First-principles data

According to r2SCAN, hexagonal La$_2$O$_3$ (uniaxially strained by +3% along [11$\bar{2}$0]) has a static k value of 27.2. In experiments on unstrained La2O3 (P-3m1), the static permittivity is 30 (approximate).

At the vdW-DF level, IrTi$_3$ (#63) shows a near-Fermi-level density of states (DOS, window half-width ≈ 0.2 eV) of 1.006 states/eV per atom.

At the PBEsol level, AgCd$_2$Pt (#47) shows a ρ of 12.66 g/cm³, an average nearest-neighbor distance ⟨d$_{NN}$⟩ of 2.861 angstrom, an a of 2.937 angstrom, a cell parameter along the b axis of 3.911 angstrom, a lattice parameter c of 6.027 angstrom and an average distance from the Cd site to its 14 nearest neighbors of 3.050 angstrom.

At the r2SCAN level, Ba4SeTe3 (Pmmm) (at 3 GPa) shows a static k value of 11.1.

According to BLYP, CrGaMn$_2$ (#225) (remark: doubtful) has a near-Fermi-level density of states (DOS, window half-width ≈ 0.2 eV) of 0.992 states/eV per atom, an average band velocity magnitude at E$_F$ of 2.652 10⁵ m/s, a spin polarisation of the electronic states near the Fermi level of -37.09 % and a maximum site-projected spin moment of 3.359 μ_B.

At the GLLB-SC level, Cd$_3$Mg$_2$Te$_6$Zn (#115) shows a calculated lowest direct bandgap of 2.174 eV.

According to PBEsol, Al$_3$AsNP (#156) ((11$\bar{2}$0) biaxial strain, ε = +1%) (remark: without LO-TO splitting) has a highest optical phonon frequency at Γ of 654 cm⁻¹.

At the PBEsol level, YScZr (I4mm) shows an a of 3.275 angstrom, a lattice parameter c of 14.10 angstrom, a ρ of 4.946 g/cm³ and an average nearest-neighbor distance ⟨d$_{NN}$⟩ of 3.173 angstrom.

According to PBEsol, AsAuBa$_2$ (#160) has a B$_0$ of 28 GPa.

At the HSE06 level, Ti2Se (P63/mmc) shows a near-Fermi-level density of states (DOS, window half-width ≈ 0.2 eV) of 0.431 states/eV per atom.

According to mBEEF, Cd$_2$P$_4$SiSn (#82) has a directional harmonic mean hole mass ⟨1/m$_h$*⟩⁻¹ of 0.359 m0.

At the HSE06 level, C$_3$Si$_4$Sn$_3$ (#160) shows a calculated energy band gap of 0.00 eV.

According to GFN1-xTB (tight binding), AsB$_2$N (#115) ([001] axis strained by +1.6%, remaining dimensions unchanged) has a strain energy of 3.046 meV per atom and a uniaxial stress σ (positive in tension) of 6.332 GPa.

At the r2SCAN level, AlCaSb (#139) shows a ρ of 4.121 g/cm³, an average nearest-neighbor distance ⟨d$_{NN}$⟩ of 3.078 angstrom, an a of 4.445 angstrom, a lattice parameter c of 15.41 angstrom and an average distance from the Al site to its 12 nearest neighbors of 3.155 angstrom.

According to HSE06, GaZr$_3$ (#221) has a V/N of 20.5 Å³ per atom.

According to PBEsol, CrRu$_3$ (#221) has a V/N of 12.9 Å³ per atom.

According to SevenNet-l3i5 (machine-learned potential), AlFe$_4$Si$_2$V (#166) has a heat of formation of -0.56 eV per atom.

According to HSE06, In5AlP4As2 (P3m1) (on the lattice of Ga5AlP4As2) has a calculated lowest direct bandgap of 0.991 eV.

At the HSE06 level, inverse spinel Mg$_2$O$_4$Sn (#74) (remark: doubtful: it includes the strain energy of another functional's geometry) shows a total-energy difference E − E_Fd$\bar{3}$m of -28.21 meV per atom.

According to r2SCAN, Al$_6$P$_5$Sb (#156) has a ρ of 2.774 g/cm³, an average nearest-neighbor distance ⟨d$_{NN}$⟩ of 2.397 angstrom, an a of 3.942 angstrom, a lattice parameter c of 19.51 angstrom and an average distance from the Al site to its 4 nearest neighbors of 2.425 angstrom.

According to PBEsol, Sr4As2ClBr (P2/m) (remark: doubtful) has a static k value of 14.6.

At the MACE-MPA-0 (machine-learned potential) level, AgCoNi (#107) shows a softest optical mode frequency at q = 0 (negative if unstable) of 101.0 cm⁻¹.

At the Stillinger-Weber (force field) level, ordered CdS$_{0.5}$Te$_{0.5}$ (#31) (at a pressure of 1 GPa) shows a softest optical mode frequency at q = 0 (negative if unstable) of 60.07 cm⁻¹.

According to DD-PBE0, AlF$_4$Tl (#123) has a calculated lowest direct bandgap of 7.231 eV.